First-principles data

MS-PBEl run on B11 TiAg in P4/nmm finished: mean density of states in a window of roughly ±0.4 eV centred on EF = 0.525 states/eV per atom
r2SCAN run on Ga3 Ru1 Tb1 in Pm-3m, neutral O interstitial, 30-atom supercell, elemental reference states (remark: doubtful: it includes the strain energy of another functional's geometry) finished: E_form = -2.54 eV
optB86b-vdW run on Bi1 Sc3 Te2(001) surface in Immm, 18.6 Å thick (remark: doubtful: it includes the strain energy of another functional's geometry) finished: γ_surf = 0.87 J m-2
r2SCAN run on Ta4AlC3 MAX phase, Pd substitutional on Ta (6-fold site), 3.12% Pd doping finished: mean density of states in a window of roughly ±0.4 eV centred on EF = 0.304 states/eV per atom
PBEsol run on Ni1 Pt2(100) surface in I4/mmm, 4.1 Å thick finished: WF = 5.15 eV
rev-vdW-DF2+SOC run on Ir1 Ni3 in P4/mmm finished: mean density of states in a window of roughly ±0.2 eV centred on EF = 1.719 states/eV per atom, highest spin moment of any atom = 0.528 μ_B, largest orbital moment magnitude on any atom = 0.046 μ_B
WC run on C1 Zr2(10-11) surface in R-3m, 11.3 Å thick finished: WF = 3.20 eV
optB88-vdW run on Mg2 Rh2 Si1 in P4/mbm, neutral Mg-on-Si antisite, 40-site supercell finished: mean density of states in a window of roughly ±0.4 eV centred on EF = 0.368 states/eV per atom
r²SCAN+D3(BJ)-ATM run on Ba2SrWO6 in C2/m finished: cell volume per atom = 15.7 Å^3/atom
HSE06 run on F12 Mn1 Ta2 in P-1, nanosheet, number of layers: 1 finished: highest spin moment of any atom = 4.457 μ_B
PBEsol+D3(BJ) run on Ag1 Al1 Cu2 in P4mm, neutral missing Cu atom (8-fold site), 32-atom supercell, elemental reference states (remark: doubtful: it includes the strain energy of another functional's geometry) finished: E_form = 1.23 eV
PBEsol run on YSc6GaN8 in Pmm2, neutral Sc vacancy (site 5 of 6), 32-atom cell, from the pure elements (remark: doubtful) finished: E_form = 9.50 eV
r2SCAN run on Cu1 N9 Ta8 in R3m, intermediate pair configuration finished: mean density of states in a window of roughly ±0.4 eV centred on EF = 0.257 states/eV per atom, defect–defect interaction energy (negative if attractive) = 0.386 eV
PET-OMat-S (machine-learned potential) run on Co4 Ni3(110) surface in Immm, 4.0 Å thick finished: γ_surf = 1.99 J m-2
r²SCAN+rVV10 run on Bi1 Mn1 O4(110) surface in I4_1/amd, 10.2 Å thick finished: γ_surf = 0.68 J m-2
HSE06 run on C1 Li1 O2 in P2_1/c finished: theoretical widest band gap in the vicinity of the Fermi level = 5.692 eV, theoretical highest occupied to lowest unoccupied eigenvalue gap = 5.692 eV
LDA run on Bi1 Cu2 Sc2(101) surface in P4/mbm, 6.7 Å thick (remark: doubtful: it includes the strain energy of another functional's geometry) finished: γ_surf = 1.51 J m-2
HSE06 run on Ge1 Ta1 V1 in P-62m, Ti substitutional on vanadium, 1 out of 9 (remark: doubtful: it includes the strain energy of another functional's geometry) finished: substitution energy E_sub = 0.20 eV
PBEsol run on Nb4AlC2As in P-6m2 finished: formation energy per atom = -0.65 eV per atom
r²SCAN+SOC run on Ge4 Mo1 Ti1(110) surface in F222, 8.5 Å thick finished: CBM depth below vacuum = 4.22 eV
PBEsol run on O6 Sr3 Ti2(101) surface in I4/mmm, 11.5 Å thick finished: γ_surf = 0.97 J m-2
DSH run on Ag3 P1 Se4 in Pmn2_1, Al substitutional on Ag (site 2 of 2), 1 out of 12 finished: theoretical widest band gap in the vicinity of the Fermi level = 1.336 eV, theoretical highest occupied to lowest unoccupied eigenvalue gap = 1.336 eV
r2SCAN run on ZrTaC2 in Pmmn, (010) surface, 9.1 Å film finished: WF = 3.45 eV
PET-OMAD-S (machine-learned potential) run on In2 La1 Mg1 Pd4 in R-3m finished: lowest Γ-point phonon frequency excluding acoustic modes (imaginary reported as negative) = 49.77 cm⁻¹
LDA run on B20 RuGe in P2_13, Te substitutional on Ge, 1 out of 16 finished: theoretical highest occupied to lowest unoccupied eigenvalue gap = 0.000 eV
HSE06+D3(BJ) run on Pt3 S3 Se5 Ti1 in Cm, neutral missing Se atom (site 5 of 5), 24-atom supercell, elemental reference states (remark: doubtful: it includes the strain energy of another functional's geometry) finished: E_form = 2.39 eV
r2SCAN run on Cs1 F6 Fe1 Ga1(11-20) surface in P312, 10.8 Å thick finished: highest spin moment of any atom = 3.573 μ_B
r2SCAN run on Ba2 Ca1 S3 in P-3m1, La substitutional on Ba, 25% La doping finished: unit-cell parameter a = 4.280 Å, lattice parameter c = 10.65 Å, mean dopant–neighbour distance over the 6 closest atoms = 2.972 Å, volume change per atom = -4.852 %
HSE06 run on As2 N1 Ni2 Sr2(010) surface in C2/m, 9.9 Å thick finished: WF = 3.77 eV
MACE-MPA-0 (machine-learned potential) run on ordered Ta0.5Nb1.5SnO6 in P1 finished: transverse acoustic velocity vT in polycrystalline form = 2.641 km s⁻¹, elastic Debye temperature θD = 367.4 K
LDA+U run on Cl6 K2 Pu1(001) surface in C2/m, 12.0 Å thick finished: net magnetization = 0.44 μ_B/atom
PBEsol run on Co6 Ni1 Ti1 in Fm-3m finished: cell volume per atom = 10.8 Å^3/atom